Computed values

When Sn on Hf's site next to interstitial H in monoclinic HfO2 (space group P21/c) (charge 0, spin 1/2, about C1 symmetry, nucleus: Hf with 7 O at 2.06 to 2.23 Å, 3.95 Å from the atom with the most spin) is calculated with r2SCAN on HSE06 geometries (remark: this charge is never the stable one; the isotropic part lacks core polarization), the isotropic ¹⁷⁷Hf hyperfine coupling a is 6.67 MHz and the axial ¹⁷⁷Hf hyperfine coupling b (A∥ = a + 2b) is 0.74 MHz.